DFT results

formula	theory	remark	computed Tauc gap [eV]	refractive index at 633 nm
glassy 51.3ZnO-28.7GeO$_{2}$-17.4WO$_{3}$-2.6Al$_{2}$O$_{3}$ (mol%)	r2SCAN with HSE06's shift	a learned potential made the glass	4.08	1.893